HSE06 run on O vacancy with added H and F near the interface of GeO2 on Ge(001), at a depth of 0.4 Å in amorphous GeO₂ from interface 1 (remark: one site in one model; this method missed its lab check) finished: +2/0 CTL with respect to the VBM of Ge = 0.02 eV